Computed values

[r2SCAN+rVV10] Cs2Hg2UBr6 [C2/m]: Vzz at the Hg nucleus = 8.10 ×10²¹ V/m², asymmetry parameter of the electric field gradient at Hg = 0.07
[DFT (r2SCAN)] Au2 Ca1 Pd3 [P6/mmm, No. 191], gold-197 Mössbauer spectra: Au quadrupole splitting = -2.51 mm/s, Vzz at the Au nucleus = -23.7 ×10²¹ V/m², asymmetry parameter of the electric field gradient at Au = 0.00